{"compound": "In4Hg3CdLa4Mg4", "space_group": "No. 215", "method": "DFT (r2SCAN)", "Hill-averaged Poisson ratio": 0.377, "longitudinal sound speed in the polycrystalline material [km/s]": 3.131, "aggregate shear-wave velocity VS [km/s]": 1.393, "Debye temperature from elastic constants [K]": 157.5}